DFT results

Crystal, Symmetry, Case, Theory, Remark, γ_surf [J/m²]
KSbS₂(001) surface, "C2/c, monoclinic", 5.9 Å thick film, PBEsol, -, 0.21
CuAl4, C2/m, "(001) surface, 11.9 Å film", PBE, -, 0.95
Sc2O3, R-3c, "(0001) surface, 4.7 Å film", vdW-DF2, doubtful: it includes the strain energy of another functional's geometry, 1.64
C40 niobium disilicide(0001) surface, "P6₄22, hexagonal", 11.0 Å thick film, PBEsol, -, 2.54
Sr₂HfSnO₆(100) surface, "I4/m, tetragonal", 11.3 Å thick film, RPBE, doubtful: it includes the strain energy of another functional's geometry, 1.06
CoAl₆(100) surface, "I4/mmm, tetragonal", 4.2 Å thick film, SevenNet-l3i5 (machine-learned potential), -, 1.34
ordered In₀.₂Al₀.₈P₀.₆As₀.₄(010) surface, "Cm, monoclinic", 8.0 Å thick film, PET-OMat-S (machine-learned potential), -, 0.71
Al5GaN6, P31m, "(10-10) surface, 14.1 Å film", PET-OMat-S (machine-learned potential), -, 2.25